Simulation summary

formula  space group  system  theory  ionization energy [eV]
CaTiO2Te  P3m1  (11-20) surface, 7.3 Å film  PBE  4.14
beta-Ge3N4  P63/m  (0001) surface, 4.7 Å film  PBE+D3(BJ)  6.10
Mg2ZnCl6  C2/m  free-standing 2D crystal, 2 layers  PBE+D3  7.91
lanthanum lutetium oxide (LaLuO3)  P3m1  (11-20) surface plane, 3.8 Å film  PBE0@PBE  6.21